NbZr$_{2}$TaSi$_{4}$ (space group Pmmm) was studied in PET-MAD-S 1.6 (machine-learned potential), where its frequency of the lowest Γ-point optical mode (negative values denote imaginary frequencies) equals -102.2 cm^-1.

Within DFT (PBE), ZnAl2 (space group P-3m1) (-1% biaxial strain in the (0001) plane) (remark: doubtful: the k-mesh, or the interpolation on it, may be too coarse) is found to have a frequency of the lowest Γ-point optical mode (negative values denote imaginary frequencies) of 88.06 cm^-1.

magnesium selenide (space group R3m) was studied in DFT (PBE), where its frequency of the lowest Γ-point optical mode (negative values denote imaginary frequencies) equals 35.83 cm^-1, its mean clamped-ion dielectric constant equals 4.644, its polarization-averaged long-wavelength refractive index equals 2.155 and its refractive index difference n$_{e}$ − n$_{o}$ equals 0.010. In the lab, MgSe (halite type, Fm-3m) shows a refractive index of 2.48 (at 589 nm). In the lab, MgSe (rock-salt, Fm-3m) shows an electronic permittivity of 5.95.

Within PBE+D3, CuAl (space group P4/mmm) is found to have a frequency of the lowest Γ-point optical mode (negative values denote imaginary frequencies) of 236.7 cm^-1.

Within DFT (r2SCAN), SiGe (space group I-4m2) is found to have a frequency of the lowest Γ-point optical mode (negative values denote imaginary frequencies) of 91.02 cm^-1.

Within DFT-LDA, titania (space group P4$_{2}$/nmc) (with the lattice vectors of HfO$_{2}$) is found to have a frequency of the lowest Γ-point optical mode (negative values denote imaginary frequencies) of -125.5 cm^-1, a mean clamped-ion dielectric constant of 8.750 and a polarization-averaged long-wavelength refractive index of 2.958. In the lab, unstrained TiO2 (phase not stated) shows a refractive index of 2.71. In the lab, unstrained TiO2 (rutile, P42/mnm) shows an electronic permittivity of 7 (single crystal, direction not clearly stated).

Within PET-OMat-S (machine-learned potential), MgCdC$_{2}$S$_{6}$ (space group R-3) is found to have a frequency of the lowest Γ-point optical mode (negative values denote imaginary frequencies) of -57.41 cm^-1.

Si$_{3}$C (space group P-4m2) ((001)-plane biaxial strain: +3.6%, cell clamped out of plane) was studied in SevenNet-0 (machine-learned potential) (remark: doubtful: it relaxed to a cell whose proportions differ from the given one's by over 8%), where its frequency of the lowest Γ-point optical mode (negative values denote imaginary frequencies) equals 225.3 cm^-1.

Within PET-OMAD-S (machine-learned potential), MgCu2-type lanthanum dialuminide is found to have a frequency of the lowest Γ-point optical mode (negative values denote imaginary frequencies) of 83.21 cm^-1.

Within CHGNet 0.3.0 (machine-learned potential), LaSbSc$_{2}$O$_{6}$ (space group R32) is found to have a frequency of the lowest Γ-point optical mode (negative values denote imaginary frequencies) of -238.6 cm^-1.

Within MACE-MPA-0 (machine-learned potential), Zr$_{2}$TiHfSe$_{8}$ (space group I-42m) is found to have a frequency of the lowest Γ-point optical mode (negative values denote imaginary frequencies) of 14.08 cm^-1.

AlScN$_{2}$ (space group P4/mmm) (-2% uniaxial strain parallel to [100]) was studied in PET-OMat-S (machine-learned potential), where its frequency of the lowest Γ-point optical mode (negative values denote imaginary frequencies) equals 70.22 cm^-1.

spinel titanium(IV) sulfide (pressurized to 4 GPa) was studied in PET-OMAD-S (machine-learned potential), where its frequency of the lowest Γ-point optical mode (negative values denote imaginary frequencies) equals 130.9 cm^-1.

CdMgS$_{2}$ (space group R-3m) (pressurized to 12 GPa) was studied in DFT (PBE), where its frequency of the lowest Γ-point optical mode (negative values denote imaginary frequencies) equals 145.0 cm^-1.

A freestanding sheet of molybdenum(IV) selenide (biaxial in-plane strain ε = -2%) was studied in Stillinger-Weber (force field), where its frequency of the lowest Γ-point optical mode (negative values denote imaginary frequencies) equals 166.9 cm^-1.

zinc-blende AlAs (space group F-43m) (-1% biaxial strain in the (001) plane) was studied in DFT (PBEsol), where its frequency of the lowest Γ-point optical mode (negative values denote imaginary frequencies) equals 355.6 cm^-1.